- Bi2Al5AsSe3 [Pmm2]: HSE12s+SOC directional harmonic mean hole mass ⟨1/mh*⟩⁻¹ 0.205 mₑ, mixing energy relative to Al5As3Se3 and Al5Bi3Se3 in the Pmm2 structure 17.68 meV/atom
- La3As2S [Immm]: LDA average DOS within approximately ±0.2 eV of the Fermi level 0.318 states/eV per atom
- lithium aluminum selenide [P-4m2]: r2SCAN50 volume 22.2 A^3/atom
- PbAt2 [Cmc2_1]: r2SCAN+rVV10 volume 44.6 A^3/atom
- NiV [Cmmm], lattice fixed to that of VRh: SevenNet-l3i5 (machine-learned potential) lowest ω_opt(Γ) (< 0 if imaginary) -59.93 cm⁻¹
- FeAlB2O6 [R-3]: HISS (remark: not the ground state) bulk elastic modulus 226 GPa
- CuSrP [P-6m2]: MS-PBEl average DOS within approximately ±0.2 eV of the Fermi level 0.211 states/eV per atom, mean magnitude of the group velocity on the Fermi surface 3.302 10⁵ m/s
- ordered Ga0.25Al0.75Sb0.75As0.25 [Pmm2], +0.75% (100) biaxial strain: SevenNet-l3i5 (machine-learned potential) lowest ω_opt(Γ) (< 0 if imaginary) 57.27 cm⁻¹
- Sc3Na2RbTe6 [Cm]: LDA formation energy per atom -1.19 eV/atom
- SrMn2Bi2 [P-3m1]: SCAN (remark: not the ground state) magnetic moment per atom 1.98 μB per atom
- Ti2Zr4O3 [C2/m]: SCAN average DOS within approximately ±0.4 eV of the Fermi level 0.346 states/eV per atom
- ordered Ga0.75Al0.25P0.5Sb0.5 [R3m], -1.2% [11-20] uniaxial strain: CAM-B3LYP+SOC calculated Eg (direct) 2.488 eV, ΔE vs. the undeformed cell 1.362 meV/atom, uniaxial stress (+ tensile, − compressive) -1.499 GPa
- MgRuPd2 [P4/mmm]: PET-OMat-S (machine-learned potential) lowest ω_opt(Γ) (< 0 if imaginary) 105.1 cm⁻¹
- hafnium germanate [C222_1]: GGA-PBEsol average electron effective mass 0.73 mₑ
- ordered Hf1.5Zr0.5N [Amm2]: r2SCAN+D3(BJ) volume 15.4 A^3/atom
- Cu2SiSe2Te [Imm2]: optB88-vdW formation energy per atom -0.20 eV/atom